We ran PET-MAD-S 1.6 (machine-learned potential) on Y3ScAg2 in P4/mmm (remark: without LO-TO splitting) and found that its top zone-centre optical mode is 178 cm^-1. When the (010) surface of SnPb<sub>3</sub>S<sub>4</sub> in C2/m (8.3 Å thick film) is calculated with PBEsol, the ionization potential is 4.46 eV.